Y2IrRh (Fm-3m, no. 225), iridium-site nickel, 1 out of 8 by HSE06 hybrid DFT → N(E) within ~0.4 eV of E_F 0.336 states/eV per atom
Zr2Pd9Cu (P4/mmm, no. 123), neutral copper on the palladium site (site 2 of 4), 24-atom host supercell by HSE06 hybrid DFT → N(E) within ~0.4 eV of E_F 0.298 states/eV per atom
SnMoTe4 (P-6m2, no. 187), neutral hydrogen at an interstitial site, 24-atom host supercell by MS-PBEl → N(E) within ~0.4 eV of E_F 0.338 states/eV per atom
CaMgIn (P4/nmm, no. 129), magnesium-site zinc, 1 out of 16 by DFT-LDA → N(E) within ~0.4 eV of E_F 0.522 states/eV per atom